With DFT-r2SCAN, we obtain for Rh4ScTi3 (space group P4/mmm, #123) (remark: metallic, and in good metals electrons carry most of the heat) a Pugh ratio (K/G) of 3.75, a P-wave velocity VP of 5.51 km s⁻¹, a speed of sound (transverse waves) of 2.44 km s⁻¹, a mean sound speed of 2.76 km s⁻¹, a θ_Debye of 331 K and a minimum lattice thermal conductivity κ_min of 0.94 W m-1 K-1.
Calculations on RbCoTiSe3 (space group P21/m) with DFT-r2SCAN yield a calculated band gap of 0.37 eV.
Calculations on AlBaGe (space group P63/mmc, #194) with DFT-r2SCAN yield a cell volume per atom of 28.4 Å³ per atom.
Calculations on CaMgNi (space group P-62m, #189) with DFT-r2SCAN yield an absorption cross section per unit volume of a small sphere in water from 400 to 700 nm of 19 μm²/μm³ and an absorption cross section per unit volume of a small sphere in water from 700 to 1350 nm of 4.6 μm²/μm³.